First-principles data

When the 121Sb Mössbauer resonance in Sc₅AuSb₂ in Pbam is calculated with DFT (r2SCAN), the Sb IS vs. InSb is 1.84 mm/s, the Sb Mössbauer quadrupole coupling constant e²qQ is -0.83 mm/s, the principal component of the electric field gradient at the antimony site is 1.89 ×10²¹ V/m² and the ηQ(Sb) is 0.05. We ran DFT (r2SCAN) on Y₄FeGa₆Ge₆ in Im3̄m and found that its C11 is 122 GPa, its C12 is 61.0 GPa and its C44 is 43.7 GPa. We ran DFT (r2SCAN) on Li₃MnNp₃Se₈ in R3̄m and found that its principal component of the electric field gradient at the lithium site is 0.03 ×10²¹ V/m², its principal component of the electric field gradient at the manganese site is 0.24 ×10²¹ V/m², its ηQ(Mn) is 0.00, its absolute value of eQV_zz/h at the manganese nucleus is 1.93 MHz and its maximum manganese nuclear quadrupole resonance (NQR) frequency is 0.580 MHz. When ThRu4B4 in I41/acd is calculated with DFT (r2SCAN), the ratio of absorption cross-section to particle volume for a small sphere suspended in water at wavelengths of 400 to 700 nm is 10 μm²/μm³ and the ratio of absorption cross-section to particle volume for a small sphere suspended in water at wavelengths of 700 to 1350 nm is 2.5 μm²/μm³. When L21 Cu₂ZnAl is calculated with DFT (r2SCAN), the L* (CIELAB colour) is 82, the redness (a*) is -2, the CIE b* is -3 and the CIELAB chroma C* is 4. We ran DFT (r2SCAN) on TaRu₂Zn in Fm3̄m and found that its DOS(EF) (with SOC) is 0.85 per eV per atom and its spin-orbit-corrected cohesive energy E_coh is 5.70 eV atom⁻¹. We ran r2SCAN+U on Mg6MnFeO8 in P4/mmm and found that its average QTAIM charge of Mg is 1.75 e, its average QTAIM charge of Mn is 1.47 e, its average QTAIM charge of Fe is 1.39 e and its average QTAIM charge of O is -1.67 e. When Li₆VAt₈ in Fm3̄m is calculated with r2SCAN+rVV10, the absolute value of the spin moment μS at the V site (SOC included) is 2.76 μ_B.